InScSr (space group P6$_3$/mmc, hexagonal) was studied in DFT (r2SCAN), where its plasma frequency equals 1.44 eV, its r.m.s. Fermi speed equals 4.13 ×10⁵ m/s, its λ × ρ$_0$ equals 101 ×10⁻¹⁶ Ω m², its ω$_p$,min equals 1.41 eV, its maximum plasma frequency equals 1.45 eV and its ρλ along the most favorable axis equals 92.1 ×10⁻¹⁶ Ω m².
Al$_2$CuLa$_3$O$_9$ (space group P-3m1, trigonal) was studied in DFT (r2SCAN), where its computed E$_{gap}$ equals 1.06 eV.
Pd7Ag (space group Fm-3m) was studied in DFT (r2SCAN), where its elastic stiffness C11 equals 210 GPa, its elastic stiffness C12 equals 150 GPa and its elastic stiffness C44 equals 81.2 GPa.
(NH4)2NaInF6 (space group Fm-3m) was studied in DFT (r2SCAN), where its energy separation between the two highest valence bands equals 0.00 eV.
In$_2$Rh$_3$Mn (space group P-3m1, trigonal) was studied in DFT (r2SCAN), where its average net Bader charge per Mn atom equals 0.85 e, its average net Bader charge per Rh atom equals -0.72 e and its average net Bader charge per In atom equals 0.66 e.
VCrS$_3$ (space group P2$_1$/m, monoclinic) was studied in DFT (r2SCAN), where its average atomic basin volume of chromium from Bader analysis equals 9.6 Å^3, its average atomic basin volume of vanadium from Bader analysis equals 9.6 Å^3 and its average atomic basin volume of sulfur from Bader analysis equals 22.7 Å^3.
GeS (space group I4/m) was studied in r2SCAN+rVV10, where its formation energy equals -0.18 eV/atom. In the lab, GeS (orthorhombic, Pnma) shows a formation enthalpy of -69 kJ/mol.
NiTiS2 (space group Pnma) was studied in DFT (r2SCAN), where its wavelength of the dip in R(λ) equals 520 nm and its reflectance at the local minimum of the reflection spectrum equals 42 %.
SrNbTeO6 (space group P-31c) was studied in DFT (r2SCAN), where its plasma frequency equals 1.53 eV, its r.m.s. Fermi speed equals 1.84 ×10⁵ m/s, its λ × ρ$_0$ equals 40.4 ×10⁻¹⁶ Ω m², its ω$_p$,min equals 0.34 eV, its maximum plasma frequency equals 1.86 eV and its ρλ along the most favorable axis equals 27.6 ×10⁻¹⁶ Ω m².
AgC$_2$N$_5$ (space group P2$_1$/c, monoclinic) was studied in DFT (r2SCAN), where its average atomic basin volume of silver from Bader analysis equals 20.8 Å^3, its average atomic basin volume of carbon from Bader analysis equals 8.0 Å^3 and its average atomic basin volume of nitrogen from Bader analysis equals 13.3 Å^3.
Cr$_2$O$_3$ (space group R-3c, rhombohedral) was studied in GW (G₀W₀@r2SCAN), where its computed E$_{gap}$ equals 3.46 eV. Measurements on it find a band gap of 3.3 eV (crystalline).
C10H20O7 (space group P-1) was studied in hybrid DFT (HSE06), where its computed E$_{gap}$ equals 6.83 eV.
Within DFT (r2SCAN), ZnSc$_2$YN (space group P4/mmm, tetragonal) is found to have a shortest Sc–N distance of 2.21 angstrom, a shortest Y–N distance of 2.36 angstrom and a shortest Y–Zn distance of 3.13 angstrom.
NiYBaSe$_3$ (space group Cmcm, orthorhombic) was studied in r2SCAN+rVV10, where its per-atom electron population of the occupied Ba(5p) states equals 6.0, its E$_F$-referenced center of mass of the occupied Ba 5p partial DOS equals -13.64 eV, its per-atom electron population of the occupied Y(4d) states equals 2.0, its per-atom electron population of the occupied Ni(3d) states equals 8.8, its E$_F$-referenced center of mass of the occupied Ni 3d partial DOS equals -1.87 eV and its per-atom electron population of the occupied Se(4p) states equals 4.9.
Within r2SCAN+U+rVV10, MnHgKCl$_5$ (space group C2/c, monoclinic) is found to have a per-atom electron population of the occupied K(3p) states of 6.0, a band center ε_3p − E$_{VBM}$ of occupied K states of -11.80 eV, a per-atom electron population of the occupied Hg(5d) states of 10, a band center ε_5d − E$_{VBM}$ of occupied Hg states of -5.47 eV, a per-atom electron population of the occupied Mn(3d) states of 5.2 and a band center ε_3d − E$_{VBM}$ of occupied Mn states of -2.42 eV.
Within DFT (r2SCAN), Ga$_2$Au$_4$CuSr (space group R-3m, rhombohedral) is found to have a shortest Au–Ga distance of 2.60 angstrom, a shortest Cu–Au distance of 2.62 angstrom and a shortest Sr–Au distance of 3.26 angstrom.